Calculated properties

When SrMnGe (No. 129) (no spin) is calculated with r²SCAN, the density is 4.97 g/cm³, the cohesive energy is 2.97 eV/atom and the states at Fermi level is 1.361 per eV per atom.

We ran r2SCAN+rVV10 on CaBi2Te4 (R-3m) and found that its calculated band gap is 1.21 eV.

When Ag₂HfTe₃ (No. 12) is calculated with r2SCAN+rVV10, the formation energy is -0.51 eV/atom.

We ran r²SCAN on Co2NiBe2 (I4/mmm) and found that its bulk modulus is 184 GPa.

We ran the Bethe-Salpeter equation (on r2SCAN's bands) on cesium hexafluorozirconate (Cs₂ZrF₆) (No. 186) (gap: HSE06) and found that its binding energy of the lowest singlet exciton by the Bethe-Salpeter equation is 3.641 eV, its height of the first bright exciton above the lowest singlet is 299 meV, its total oscillator strength of the first bright exciton is 0.13 per nm³, its best-polarised oscillator strength of the first bright exciton is 0.2 per nm³ and its height of the lowest singlet exciton above the lowest triplet is 299.4 meV.

When Sc₂OsB (No. 166) is calculated with r²SCAN, the calculated band gap is 0.00 eV.

We ran GW (G0W0@r2SCAN) on magnesium boron nitride (Mg₃BN₃) (No. 176) (start: r²SCAN) and found that its calculated band gap is 3.66 eV.

We ran r2SCAN+U on Mg₃FeO₄ (No. 12) and found that its volume is 9.6 Å³/atom.

We ran r²SCAN on Rb₂BiInF₆ (No. 12) and found that its volume is 22.1 Å³/atom.

When LaFeNi₈Ga₄ (No. 140) is calculated with r²SCAN, the largest atomic moment is 2.86 μB, the magnetisation is 0.00 T, the size of the spin polarisation at Fermi level is 0.0 % and the lead of parallel spins over the best other order is -63 meV per magnetic atom.

We ran r²SCAN on Sc₂MgZnSi₂ (No. 71) and found that its shear modulus is 62 GPa and its Young's modulus is 150 GPa.

When TlReCl₆ (No. 216) is calculated with r²SCAN, the bulk modulus is 14 GPa.